{"compound": "Na3Bi", "space_group": "Fm-3m", "system": "(110) surface, 16.1 Å film", "method": "GGA-PBEsol", "mean distance to the nearest neighbour [Å]": 3.197, "distance between the film's outermost nuclei [Å]": 14.16, "shortest distance between two atoms [Å]": 3.147}
{"compound": "delafossite InCuO2", "system": "Co dopant on an In site (CoIn), 1 in every 7 substituted", "method": "GGA-PBE", "lattice constant a [Å]": 3.316, "lattice constant c [Å]": 17.42, "mean distance from the doped site to its 6 nearest neighbours [Å]": 2.093, "change in volume per atom [%]": -2.825}
{"compound": "GeSc2SeTe3", "space_group": "Imm2", "method": "GGA-PBEsol", "energy of formation [eV per atom]": -0.89}
{"compound": "orthorhombic MoWNb2S8", "space_group": "Pmm2, no. 25", "method": "GFN1-xTB (tight binding)", "density of states within about 0.4 eV of the Fermi level [states/eV per atom]": 0.562}
{"compound": "NiCuAl", "space_group": "P3m1", "method": "GGA-PBE", "remark": "without LO-TO splitting", "top optical phonon [cm⁻¹]": 331}
{"compound": "Ge", "system": "substitutional As (AsGe), As doping level: 6.25%", "method": "r2SCAN+rVV10", "calculated gap between filled and empty levels [eV]": 0.000}
{"compound": "(101)-oriented tetragonal TaHfO4 surface", "space_group": "P4/mmm, no. 123", "system": "t_film = 5.8 Å", "method": "PW91", "remark": "doubtful: it includes the strain energy of another functional's geometry", "surface energy [J/m²]": 0.93}
{"compound": "L12 LaTl3", "space_group": "Pm-3m", "method": "GGA-PBE", "remark": "doubtful", "density of states within about 0.4 eV of the Fermi level [states/eV per atom]": 0.473}
{"compound": "tetragonal ordered Sn0.25Ge0.75Se2", "space_group": "P-4, no. 81", "system": "Si dopant on a Ge site (SiGe) (site 1 of 2), 1 in every 6 substituted", "method": "GGA-PBEsol", "lattice constant a [Å]": 5.827, "lattice constant c [Å]": 9.762, "mean distance from the doped site to its 4 nearest neighbours [Å]": 2.288, "change in volume per atom [%]": -0.479}
{"compound": "(11-20)-oriented trigonal W2Ti surface", "space_group": "P-3m1, no. 164", "system": "t_film = 6.7 Å", "method": "EAM (force field)", "surface energy [J/m²]": 2.07}
{"compound": "ScSb3Te6", "system": "sheet", "method": "HSEsol", "remark": "doubtful: it includes the strain energy of another functional's geometry", "energy of mixing from Sc2Te3 and Sb2Te3 as such sheets [meV/atom]": -5.028}
{"compound": "orthorhombic ordered Hf0.5Ti1.5N", "space_group": "Amm2, no. 38", "system": "C dopant on a N site (CN) (next to 1 Hf and 5 Ti), 1 in every 8 substituted", "method": "r²SCAN", "density of states within about 0.4 eV of the Fermi level [states/eV per atom]": 0.468}
{"compound": "orthorhombic GaAlLi2O4", "space_group": "C2221, no. 20", "method": "MACE-MPA-0 (machine-learned potential)", "bulk modulus [GPa]": 89}
{"compound": "A-type Y2O3", "space_group": "P-3m1, no. 164", "system": "neutral Y self-interstitial (Y_i), 30-atom simulation cell", "method": "GGA-PBEsol", "remark": "doubtful", "net spin moment of the cell [μB]": 0.121, "largest spin moment on one atom [μB]": 0.015}
{"compound": "monoclinic Ga2InAlSb4", "space_group": "Pm, no. 6", "method": "mBJ", "mean electron mass [electron masses]": 0.04}
{"compound": "(100)-oriented monoclinic SnHfO4 surface", "space_group": "C2/m, no. 12", "system": "t_film = 5.3 Å", "method": "r²SCAN", "surface energy [J/m²]": 1.39}
{"compound": "trigonal Bi2Pt", "space_group": "P31m, no. 157", "system": "Pb dopant on a Bi site (PbBi) (site 1 of 3), Pb doping level: 16.7%", "method": "MS2", "density of states within about 0.4 eV of the Fermi level [states/eV per atom]": 0.412}
{"compound": "(100)-oriented orthorhombic ordered In0.5Al0.5N surface", "space_group": "Pna21, no. 33", "system": "t_film = 8.6 Å", "method": "LAK", "remark": "doubtful: it includes the strain energy of another functional's geometry", "surface energy [J/m²]": 1.80}
{"compound": "(0001)-oriented beta-Si3N4 surface", "system": "t_film = 5.8 Å", "method": "PW91", "electron affinity [eV]": 3.93, "lab value": "Si3N4 (amorphous): electron affinity 2.1 eV"}
{"compound": "monoclinic Sn3TiS4Te3Se", "space_group": "Cm, no. 8", "method": "GGA-PBEsol", "density [g/cm³]": 5.186, "mean distance to the nearest neighbour [Å]": 2.589, "lattice constant a [Å]": 12.87, "lattice constant b [Å]": 7.548, "lattice constant c [Å]": 7.920, "β of the conventional cell [°]": 124.2}
{"compound": "rhombohedral Ga2In2PAs3", "space_group": "R3m, no. 160", "system": "Hg dopant on an In site (HgIn) (next to 3 As and 1 P), 1 in every 8 substituted", "method": "r²SCAN", "lattice constant a [Å]": 4.109, "lattice constant c [Å]": 40.79, "mean distance from the doped site to its 4 nearest neighbours [Å]": 2.579, "change in volume per atom [%]": -0.358}
{"compound": "tetragonal CuLiBr2", "space_group": "P-4m2, no. 115", "system": "sheet, 1 monolayer", "method": "rSCAN", "calculated band gap [eV]": 2.84}
{"compound": "In3AsSb2", "space_group": "Cm", "system": "neutral Sb vacancy, 30-atom cell, from the pure elements", "method": "GGA-PBE", "remark": "doubtful", "defect formation energy [eV]": 2.05}
{"compound": "monoclinic Sb4AsPS4", "space_group": "Cm, no. 8", "system": "Se dopant on a S site (SeS) (site 4 of 4), 1 in every 12 substituted", "method": "SevenNet-l3i5+D3(BJ) (machine-learned potential)", "substitution energy [eV]": 0.22}
{"compound": "C14 Al2Zr", "space_group": "P63/mmc, no. 194", "system": "neutral Al-site vacancy (VAl) (site 2 of 2), supercell size: 36 atoms, chemical potential limit: Al-rich", "method": "r²SCAN", "remark": "doubtful: the reference from which the result counts may be unsound", "defect formation energy [eV]": 2.34}
{"compound": "thenardite (Na2SO4)", "space_group": "Fddd, no. 70", "system": "(010)-oriented surface, t_film = 12.2 Å", "method": "HSE06@PBE", "electron affinity [eV]": 1.68}
{"compound": "orthorhombic BiSeCl", "space_group": "Pnma, no. 62", "system": "neutral Se-site vacancy (VSe), 24-atom simulation cell", "method": "HSE06@PBE", "calculated widest gap near the Fermi level [eV]": 2.067, "calculated gap between filled and empty levels [eV]": 2.067}
{"compound": "w-BN", "space_group": "P63mc", "system": "(11-20) surface, 7.6 Å film", "method": "GGA-PBE", "ionization potential [eV]": 6.61}
{"compound": "tetragonal LiO4I", "space_group": "I41/a, no. 88", "system": "sheet, number of layers: 5", "method": "MACE-MPA-0+D3(BJ) (machine-learned potential)", "cleavage energy [J/m²]": 0.21}
{"compound": "monoclinic GaIn3Te2Se2", "space_group": "C2, no. 5", "method": "GGA-PBEsol", "energy of formation [eV per atom]": -0.34}
{"compound": "rhombohedral ZnMgGe2O6", "space_group": "R3, no. 146", "system": "neutral Ge-site vacancy (VGe) (site 1 of 2), 40-atom simulation cell", "method": "PBEsol+D3(BJ)", "net spin moment of the cell [μB]": 4, "largest spin moment on one atom [μB]": 0.559}
{"compound": "monoclinic HgCd3Se3S", "space_group": "Pm, no. 6", "method": "r²SCAN", "remark": "doubtful: it includes the strain energy of another functional's geometry", "energy of formation [eV per atom]": -0.62}